NbIBrCl2 [Immm] was studied in r2SCAN+rVV10, where its energy above hull (E_hull) equals 6 meV atom⁻¹, its cohesive energy Ec equals 3.70 eV per atom, its crystal density equals 4.29 g cm⁻³ and its energy of formation including the spin-orbit interaction equals -1.226 eV per atom.

Within r2SCAN+SOC, Ca1 Cl1 F2 H1 [#11] is found to have a spin splitting of the valence band of 0.00 meV, a valence-band linear Rashba/Dresselhaus spin-splitting coefficient of 0.00 eV Å, a spin-splitting energy ΔE (CB) of 0.00 meV and a spin-splitting strength α in the conduction band of 0.00 eV Å.